DFT results

[r²SCAN-D4//PBE0-D3(BJ)] the gas-phase reaction B(vinyl)3 → BH(vinyl)2 + C2H2 (remark: not checked against measurements): enthalpy of activation at 298 K (one step) = 217.8 kJ/mol
[ωB97M-V//ωB97X-D3(BJ)] gas-phase insertion Pt(CH3)3Cp + SiH2 → Pt(SiH2CH3)(CH3)2Cp (remark: this method missed its lab check on activation energies): 298 K activation enthalpy for the singlet channel measured from the separated-reactant asymptote = 8.0 kJ/mol
[CCSD(T)//ωB97X-D3(BJ)] abstraction SiCl(CH₃)₃(g) + H(g) → Si(CH₃)₃(g) + HCl(g) (remark: the same calculation in ωB97M-V missed its lab check on activation energies): enthalpy of activation at 298 K (doublet pathway, from separated reactants) = 85.6 kJ/mol
[ωB97M(2)//PBE0-D3(BJ)] gas-phase reaction Ga(nPr)3 → GaH(nPr)2 + propene (remark: the same calculation in ωB97M-V missed its lab check): enthalpy of activation at 298 K (one step) = 136.1 kJ/mol
[r²SCAN-D4//PBE0-D3(BJ)] gas-phase reaction GaH2(SiH3) → GaH + SiH4 (remark: not checked against measurements): enthalpy of activation at 298 K (one step) = 141.8 kJ/mol
[CCSD(T)//ωB97X-D3(BJ)] gas-phase formation of Cu(SiH₃) and HCl from CuCl and SiH₄ by silylation (remark: not checked against measurements; its basis overbinds saddles with such heavy atoms, so the barrier is probably too low): 298 K activation enthalpy for the singlet channel measured from the separated-reactant asymptote = 81.7 kJ/mol
[optB88-vdW//PBE0-D3(BJ)] the gas-phase reaction AlH(CH3)Cl → Al(CH2)Cl + H2 (remark: the same calculation in ωB97M-V missed its lab check on main-group barriers): activation enthalpy at 298 K (one step) = 280.5 kJ/mol
[PW6B95-D3(BJ)//ωB97X-D3(BJ)] gas-phase reaction CH3CH2OH + Si(CH3)(OSiH3)3 → CH4 + Si(OSiH3)3(OCH2CH3), second reactant: a molecular model of a methyl; surface modeled: a low-k organosilicate (remark: not checked against measurements): 298 K activation enthalpy for the singlet channel measured from the separated-reactant asymptote = 160.7 kJ/mol
[ωB97M-V//PBE0-D3(BJ)] gas-phase reaction Bi(OMe)3 + H2O → Bi(OH)(OMe)2 + MeOH (remark: not checked against measurements; the barrier from the reactants' complex may be much higher): ΔH‡ (298 K), one step, relative to separated reactants = 17.2 kJ/mol, one-step free-energy barrier at T = 298 K and p = 1 bar, measured from the isolated reactants = 60 kJ/mol, one-step free-energy barrier at T = 500 K and p = 1 bar, measured from the isolated reactants = 92 kJ/mol, one-step free-energy barrier at T = 700 K and p = 1 bar, measured from the isolated reactants = 124 kJ/mol
[r²SCAN-D4//ωB97X-D3(BJ)] gas-phase abstraction reaction of GeH₄ with CH₃ to give GeH₃ and CH₄ (remark: the same calculation in ωB97M-V missed its lab check on activation energies): enthalpy of activation at 298 K (doublet pathway, from separated reactants) = 10.2 kJ/mol
[CCSD(T)//ωB97X-D3(BJ)] homogeneous gas-phase protolytic reaction between SiHCl₃ and HN(CH₃)₂ producing SiCl₃N(CH₃)₂ and H₂ (remark: the same calculation in ωB97M-V missed its lab check on activation energies): 298 K activation enthalpy for the singlet channel measured from the separated-reactant asymptote = 126.9 kJ/mol
[PW6B95-D3(BJ)//ωB97X-D3(BJ) (ωB97X-V for some structures)] reaction Mo(N(CH₃)₂)4(g) + SiH₄(g) → Mo(N(CH₃)₂)3(SiH₃)(g) + HN(CH₃)₂(g) (remark: not checked against measurements): 298 K activation enthalpy for the singlet channel measured from the separated-reactant asymptote = 108.2 kJ/mol